| Crystal | Symmetry | Functional | V/N [Å3/atom] |
|---|---|---|---|
| AlB2 | P6/mmm | r²SCAN | 8.4 |